First-principles data

Crystal & Space group & Case & Method & Remark & Result \\
\hline
wurtzite aluminum nitride & - & pair made of a germanium atom occupying an aluminum lattice site and interstitial nitrogen, charge -1, spin 1/2, about Cs symmetry, nucleus: N with 4 Al at 1.87 to 1.90 Å, 3.24 Å from the atom with the most spin & DD-PBE0 on HSE06 geometries & this charge is never the stable one & isotropic ¹⁴N hyperfine coupling a 9.72 MHz; axial ¹⁴N hyperfine coupling b (A∥ = a + 2b) 1.13 MHz; quadrupole coupling eQVzz/h of ¹⁴N -0.17 MHz; net spin on the atom (in its Voronoi cell) 0.028 electrons \\
wurtzite gallium nitride & - & pair made of a beryllium atom occupying a gallium lattice site and a vacant gallium site, charge -2, spin 1, about C1 symmetry, nucleus: N with 1 Be at 1.76 Å and 2 Ga at 1.92 to 1.93 Å, with the most spin & DD-PBE0 on HSE06 geometries & - & isotropic ¹⁴N hyperfine coupling a 14.7 MHz; axial ¹⁴N hyperfine coupling b (A∥ = a + 2b) 19.4 MHz; quadrupole coupling eQVzz/h of ¹⁴N 4.32 MHz; net spin on the atom (in its Voronoi cell) 0.851 electrons \\
hexagonal boron nitride & - & pair made of a silicon atom occupying a boron lattice site and a silicon atom occupying a boron lattice site, at the measured lattice, charge +1, spin 1/2, about C1 symmetry, nucleus: N with 2 B at 1.43 Å and 1 Si at 1.69 Å, 1.69 Å from the atom with the most spin & DD-PBE0 on HSE06 geometries & - & isotropic ¹⁴N hyperfine coupling a 20.1 MHz; axial ¹⁴N hyperfine coupling b (A∥ = a + 2b) 3.18 MHz; quadrupole coupling eQVzz/h of ¹⁴N -1.17 MHz; net spin on the atom (in its Voronoi cell) 0.058 electrons \\
β-Si3N4 & P63/m & Al on Si's site next to B on Si's site, charge -1, spin 1/2, about Cs symmetry, nucleus: N with 1 B at 1.59 Å and 2 Si at 1.73 Å, 2.58 Å from the atom with the most spin, mean of 2 alike & HSE06 & - & isotropic ¹⁴N hyperfine coupling a 4.91 MHz; axial ¹⁴N hyperfine coupling b (A∥ = a + 2b) 1.76 MHz; quadrupole coupling eQVzz/h of ¹⁴N -2.58 MHz; field-gradient asymmetry η 0.38; net spin on the atom (in its Voronoi cell) 0.028 electrons; net s spin on the atom (in its PAW sphere) 0.002 electrons \\
sinoite (disilicon dinitride oxide) & - & pair made of a carbon atom occupying a nitrogen lattice site and a nitrogen-on-oxygen antisite, charge -1, spin 1/2, about C1 symmetry, nucleus: N with 2 Si at 1.62 Å, part of the defect, 2.76 Å from the atom with the most spin & HSE06 & - & isotropic ¹⁴N hyperfine coupling a 28.5 MHz; axial ¹⁴N hyperfine coupling b (A∥ = a + 2b) 4.31 MHz; quadrupole coupling eQVzz/h of ¹⁴N 0.87 MHz; field-gradient asymmetry η 0.85; net spin on the atom (in its Voronoi cell) 0.089 electrons; net s spin on the atom (in its PAW sphere) 0.011 electrons \\
3C-silicon carbide & F$\bar{4}$3m & pair made of a carbon-on-silicon antisite and a nitrogen atom occupying a carbon lattice site, 3C polytype, charge 0, spin 1/2, about C3v symmetry, nucleus: N with 3 Si at 1.77 Å, part of the defect, 2.72 Å from the atom with the most spin & PBEsol on HSE06 geometries & - & isotropic ¹⁴N hyperfine coupling a 14.4 MHz; axial ¹⁴N hyperfine coupling b (A∥ = a + 2b) 0.28 MHz; quadrupole coupling eQVzz/h of ¹⁴N -2.19 MHz; net spin on the atom (in its Voronoi cell) 0.011 electrons \\
α-quartz SiO2 & P3221 & N on O's site next to interstitial Na, charge +1, spin 1/2, about C1 symmetry, nucleus: N with 2 Si at 1.72 to 1.73 Å and 1 Na at 2.43 Å, part of the defect and with the most spin & r2SCAN on HSE06 geometries & in a test radical the isotropic part was over 25% off the all-electron value & isotropic ¹⁴N hyperfine coupling a 49.2 MHz; axial ¹⁴N hyperfine coupling b (A∥ = a + 2b) 39.8 MHz \\
alpha-alumina & R$\bar{3}$c & pair made of a nitrogen atom occupying an oxygen lattice site and an interstitial copper atom, charge +2, spin 1, about C1 symmetry, nucleus: N with 4 Al at 1.90 to 2.03 Å and 1 Cu at 1.94 Å, part of the defect, 1.94 Å from the atom with the most spin & PBEsol on HSE06 geometries & - & isotropic ¹⁴N hyperfine coupling a 4.88 MHz; axial ¹⁴N hyperfine coupling b (A∥ = a + 2b) 9.36 MHz; quadrupole coupling eQVzz/h of ¹⁴N 3.42 MHz; net spin on the atom (in its Voronoi cell) 0.360 electrons \\